Q: What does r²SCAN give for the Σ3 (55-1)/(117)[1-10] asymmetric tilt grain boundary in rock-salt TiN (remark: a lower structure may exist)?
A: The largest cavity radius, center to nearest nucleus is 2.03 Å.

Task: estimate the r2SCAN+rVV10 result for perovskite CaTiO3 with 1 Y for Ti and 1 Nb for Ti in 8 formula units (lowest arrangement found, stress-free, space group P1) (remark: not checked against measurements).
Answer: average bond length at the Y sites 2.182 Å, min. Y bond length 2.168 Å, effective coordination number of Y 6, maximum yttrium offset with respect to its site in the ideal structure 0.04 Å and maximum oxygen offset with respect to its site in the ideal structure 0.74 Å

Task: estimate the rev-vdW-DF2 result for TaCp(CO)4 adsorbed on Al-terminated Al3Ta(110) precovered with 17.2 Al per nm² (1.86 nm² cell).
Answer: d_min(Ta–Al), adsorbate Ta to surface Al 3.02 Å, d_min(C–Al), adsorbate C to surface Al 2.04 Å, d_min(O–Al), adsorbate O to surface Al 1.89 Å, longest tantalum-carbon bond length in the adsorbate 2.54 Å, longest C-C bond length in the adsorbate 1.43 Å and longest carbon-oxygen bond length in the adsorbate 1.54 Å

Q: What does HSE06 give for C on Al's site next to interstitial O in alpha-Al2O3 (R-3c) (charge 0, spin 1/2, about C1 symmetry, nucleus: Al with 6 O at 1.82 to 2.05 Å, 1.82 Å from the atom with the most spin) (remark: this charge is never the stable one; the isotropic part lacks core polarization)?
A: The principal ²⁷Al hyperfine coupling of smallest magnitude is -13.6 MHz, the intermediate-magnitude principal value of the ²⁷Al hyperfine tensor is -16.1 MHz and the ²⁷Al principal hyperfine constant A_ii (largest in magnitude) is -16.7 MHz.

Task: estimate the harmonic transition-state theory on r2SCAN+rVV10//rev-vdW-DF2 result for the reaction AlI3* → AlI2* + I* on Cu(111) (remark: the same calculation in rev-vdW-DF2 missed its lab check on barriers; it probably has a faster way to split).
Answer: log10(k_1/s⁻¹), forward step, T = 200 °C 11.5, log10(k_1/s⁻¹), forward step, T = 300 °C 11.7, log10(k_1/s⁻¹), forward step, T = 400 °C 11.8, log10 of the reverse rate constant in s⁻¹ at 300 °C, per site at unit coverages 11.6 and log10 of the reaction probability per incident gas molecule at 300 °C 0.0

Task: estimate the r2SCAN+rVV10 result for the reaction Mo(CO)6 → Mo(CO)5* + CO* at a full inhibitor layer of ethanethiol (bound by EtSH → C2H5S* + ½ H2; 6.1 per nm²) on bare W(110) (1.48 nm² cell) (remark: not checked against measurements; the inhibitors move aside, over an unknown barrier).
Answer: E_TS − E(separated reactants) 2.00 eV, activation energy from the adsorbed state 2.36 eV, ΔE‡ shift of the TS level by the inhibitor (inhibited − uninhibited, best site on each) 7.60 eV and reaction energy to the adsorbed products, relative to the separated reactants -0.01 eV

Task: estimate the r2SCAN+rVV10 result for Ti_4/ML-MoS2 (ML = monolayer) (remark: this method missed its lab check; reactions weren't searched for, so a lower one may exist).
Answer: energy of a surface-bond-breaking form relative to the ground-state intact form -4.01 eV

Q: What does ωB97X-D3(BJ) give for gaseous SnF⁺ (singlet, cation of: tin monofluoride)?
A: The distance between Sn and F is 1.874 Å.